{"formula": "hydroxylated m-HfO₂(1̄11) with 2.3 terminal OH, 2.3 bridging OH and 2.3 H₂O per nm²", "case": "N atom (in C4H13N2Si; bonded to 2 C and Si) of the adsorbed product of the step O-H* + SiH(NMe2)3 → O-SiH(NMe2)2* + HNMe2, coverage = 0.76/nm2", "xc": "r²SCAN ΔSCF on r²SCAN+rVV10 geometries", "remark": "its lab check passed, but had no case like this; the product may have lower forms", "N 1s core-level binding energy (CLBE, from the surface's pre-adsorption vacuum level, aligned to one measured peak) [eV]": 403.52}
{"formula": "GaN(0001), with OH on three in four of the top Ga atoms and H2O on the rest", "case": "N atom (in C5H16NSi, which has no bond to the surface; bonded to H, 2 C and Si; donating an H bond to O) of reacted SiMe3(NMe2) (turned into C5H16NSi (with H from the slab, with no bond to the surface)), coverage 0.95 per nm²", "xc": "PBEsol ΔSCF on r²SCAN+rVV10 geometries", "remark": "its lab check passed, but had no case like this; the slab has an unscreened polarization field; the surface is metastable, as it has a lower form; the slab's own field lowers the top's lines by roughly 0.2 eV against the substrate's; other products may be lower", "N 1s core-level binding energy (CLBE, from the surface's pre-adsorption vacuum level, aligned to one measured peak) [eV]": 406.22, "XPS chemical shift of N 1s from the substrate component [eV]": 3.85}
{"formula": "NH₂/NH-terminated β-Si₃N₄(0001) with 6.0 NH₂ nm⁻² and 6.0 NH nm⁻²", "case": "N atom (in C8H20N3W; bonded to 2 H and W) of the adsorbed product of the step N-W(NtBu)2(NMe2)* + NH3 → N-W(NtBu)2(NH2)* + HNMe2 (earlier: W(NtBu)2(NMe2)2 binds at N-H and loses NMe2 as HNMe2), coverage = 0.67/nm2", "xc": "HSE06 ΔSCF on r²SCAN+rVV10 geometries", "remark": "its lab check passed, but had no case like this; the product may have lower forms", "N 1s core-level binding energy (CLBE, from the surface's pre-adsorption vacuum level, aligned to one measured peak) [eV]": 402.60, "XPS chemical shift of N 1s from the substrate component [eV]": 2.17}